Computed values

The reaction Si-O + CH3OH → Si-OCH3 + H-O of one molecule with one Si-O bond in hydrogen-free silicon oxycarbide glass with 9 atomic percent carbon (simulated as Si42C10O64) (at one 1.66 Å bond picked as typical, with the attacked Si bonded to 3 O and 1 C, and the leaving O to 2 Si at an angle of 129° to the bond, at the transition state) was studied in r2SCAN+rVV10 (remark: the glass is a bond-switching model), where its imaginary frequency (rest of the glass fixed) equals 631 cm-1, its distance of the departing oxygen atom from the attacked silicon atom equals 2.01 Å, its Si···O separation of the attacked centre and the guest molecule's O equals 1.83 Å, its d(O_molecule–H_transferred) equals 1.26 Å and its distance between the leaving-group oxygen and the transferring hydrogen equals 1.13 Å. Within r2SCAN+rVV10, the reaction Si-Si + H2S → Si-SH + H-Si of one molecule with one Si-Si bond in amorphous SiC:H with a hydrogen content of 42 at.% (simulation cell Si40C44H60) (at one 2.39 Å bond picked as typical, with the attacked Si bonded to 1 H, 2 C and 1 Si, and the leaving Si to 2 C and 2 Si at angles of 95°, 115° and 130° to the bond, at the transition state) (remark: the glass is a bond-switching model; other bonds change too) is found to have an imaginary frequency (rest of the glass fixed) of 745 cm-1, a distance of the leaving Si from the Si under attack of 2.65 Å, a Si···S separation of the attacked centre and the guest molecule's S of 2.91 Å, a d(S_molecule–H_transferred) of 2.07 Å and a distance between the leaving-group silicon and the transferring hydrogen of 1.86 Å. Within r2SCAN+rVV10, the reaction B-O + H2 → B-H + H-O of one molecule with one B-O bond in BSG dielectric containing four boron atoms per 15 silicon atoms (represented by Si30B8O72) (at one 1.37 Å bond picked for a low transition state, with the attacked B bonded to 3 O, and the leaving O to 1 B and 1 Si at an angle of 124° to the bond, at the transition state) (remark: the glass is a bond-switching model) is found to have an imaginary frequency (rest of the glass fixed) of 1258 cm-1, a distance of the departing oxygen atom from the attacked boron atom of 1.63 Å, a d(B–H) between the attacked atom and the attacking atom from the molecule of 1.37 Å, an internuclear distance r between the attacking and transferred H atoms of the molecule of 1.05 Å and a distance between the leaving-group oxygen and the transferring hydrogen of 1.22 Å. Within r2SCAN+rVV10, the reaction Ge-Ge + CH3OH → Ge-OCH3 + H-Ge of one molecule with one Ge-Ge bond in GeSe with an amorphous structure (at one 2.55 Å bond picked for a low transition state, with the attacked Ge bonded to 1 Se and 3 Ge, and the leaving Ge to 3 Se and 1 Ge at angles of 110°, 110° and 127° to the bond, at the transition state) (remark: a learned potential made the glass; other bonds change too; the highest of 2 saddles; a higher saddle may lie on the way) is found to have an imaginary frequency (rest of the glass fixed) of 432 cm-1, a distance of the leaving Ge from the Ge under attack of 3.99 Å, a Ge···O separation of the attacked centre and the guest molecule's O of 1.88 Å, a d(O_molecule–H_transferred) of 1.37 Å and a distance between the leaving-group germanium and the transferring hydrogen of 1.63 Å. Within r2SCAN+rVV10, the reaction Nb-O + H2S → Nb-SH + H-O of one molecule with one Nb-O bond in Nb2O5 with an amorphous structure (at one 1.83 Å bond picked for a low product, with the attacked Nb bonded to 5 O, and the leaving O to 2 Nb at an angle of 109° to the bond, at the transition state) (remark: a learned potential made the glass; the attacked bond doesn't fully break) is found to have an imaginary frequency (rest of the glass fixed) of 831 cm-1, a distance of the departing oxygen atom from the attacked niobium atom of 1.92 Å, a Nb···S separation of the attacked centre and the guest molecule's S of 2.73 Å, a d(S_molecule–H_transferred) of 1.51 Å and a distance between the leaving-group oxygen and the transferring hydrogen of 1.35 Å. The reaction Sn-O + NH3 → Sn-NH2 + H-O of one molecule with one Sn-O bond in SnO2 with an amorphous structure (at one 2.01 Å bond picked for a low transition state, with the attacked Sn bonded to 6 O, and the leaving O to 3 Sn at angles of 132° and 138° to the bond, at the transition state) was studied in r2SCAN+rVV10 (remark: a learned potential made the glass; other bonds change too; the attacked bond doesn't fully break), where its imaginary frequency (rest of the glass fixed) equals 463 cm-1, its distance of the departing oxygen atom from the attacked tin atom equals 2.02 Å, its Sn···N separation of the attacked centre and the guest molecule's N equals 2.91 Å, its d(N_molecule–H_transferred) equals 1.42 Å and its distance between the leaving-group oxygen and the transferring hydrogen equals 1.11 Å. The reaction Si-O + NH3 → Si-NH2 + H-O of one molecule with one Si-O bond in Zn2SiO4 with an amorphous structure (at one 1.6 Å bond picked for a low transition state, with the attacked Si bonded to 4 O, and the leaving O to 1 Si and 1 Zn at an angle of 109° to the bond, at the transition state) was studied in r2SCAN+rVV10 (remark: a learned potential made the glass; other bonds change too; leaves out any barrier to the bond's final parting), where its imaginary frequency (rest of the glass fixed) equals 279 cm-1, its distance of the departing oxygen atom from the attacked silicon atom equals 1.70 Å, its Si···N separation of the attacked centre and the guest molecule's N equals 2.65 Å, its d(N_molecule–H_transferred) equals 1.76 Å and its distance between the leaving-group oxygen and the transferring hydrogen equals 1.00 Å. Within r2SCAN+rVV10, the reaction Hf-O + H2 → Hf-H + H-O of one molecule with one Hf-O bond in Hf2Si2O5N2 with an amorphous structure (at one 1.96 Å bond picked for a low transition state, with the attacked Hf bonded to 4 O and 2 N, and the leaving O to 1 Si and 1 Hf at an angle of 131° to the bond, at the transition state) (remark: a learned potential made the glass; the attacked bond doesn't fully break) is found to have an imaginary frequency (rest of the glass fixed) of 522 cm-1, a distance of the departing oxygen atom from the attacked hafnium atom of 2.14 Å, a d(Hf–H) between the attacked atom and the attacking atom from the molecule of 2.02 Å, an internuclear distance r between the attacking and transferred H atoms of the molecule of 1.16 Å and a distance between the leaving-group oxygen and the transferring hydrogen of 1.12 Å.